Crystal; System; Functional; Remark; Result
(100) surface of silicon, initially bare with p(2×2) buckled dimers, after addition of 10.2 chlorine atoms per square nanometer; one impact of a neutral 15 eV Ar atom, straight down the normal, aimed 1.55 Å off the Cl atom sitting 0.7 Å below the top and 1.81 Å off the Cl atom sitting 1.9 Å below the top, slab at 0 K, depth measured downward from the host's highest atom, negative above; r²SCAN molecular dynamics; "the total energy wasn't well conserved; one trajectory, not a mean"; "instantaneous slab kinetic energy (t = 597.7 fs) 3.18 eV; instantaneous slab kinetic energy (t = 639.7 fs) 3.19 eV"
1L-WSe2; one impact of a neutral 25 eV Kr atom, normal impact, line of incidence missing the top Se by 0.51 Å and the W 1.7 Å below the top by 1.48 Å, substrate at 0 K, z measured downward from the highest host atom, z < 0 above; r²SCAN molecular dynamics; one trajectory, not a mean; "instantaneous slab kinetic energy (t = 1.3 fs) 0.00 eV; instantaneous slab kinetic energy (t = 9.8 fs) 0.00 eV; instantaneous slab kinetic energy (t = 18.5 fs) 0.01 eV; instantaneous slab kinetic energy (t = 27.4 fs) 0.30 eV; instantaneous slab kinetic energy (t = 38.8 fs) 6.09 eV; instantaneous slab kinetic energy (t = 41.7 fs) 8.75 eV"